Crystal & Symmetry & Method & Theoretical band gap [eV] \\
\hline
wolframite-type InVO4 & P2/c & r2SCAN & 1.99 \\
orthorhombic PdGeS3 & #36 & HSE06 & 1.70 \\
monoclinic NbV3O10 & #6 & HSE06+D3 & 3.08 \\
tetragonal Ti6C2N & #136 & PBEsol & 0.00 \\